First-principles data

formula & symmetry & system & method & remark & result \\
\hline
AsGa6N2P3 & P3m1 & neutral phosphorus vacancy defect (site 1 of 3), 36-atom supercell, referenced to the pure elements & PBEsol+D3(BJ) & doubtful: it includes the strain energy of another functional's geometry & energy of formation 3.0 eV \\
CdGeK2SSe3 & Cm & - & PET-OMat-S (machine-learned potential) & - & E_f -0.8 eV per atom \\